Simulation summary

- Nb₅V₅Cr₂ (space group #47), superlattice with a 1 + 1 repeat: TPSS calculated electronic band gap 0.00 eV
- NiPtAu₂Ag₄ (space group #6), superlattice with a 1 + 1 repeat: MACE-MPA-0 (machine-learned potential) V/N 16.8 Å3/atom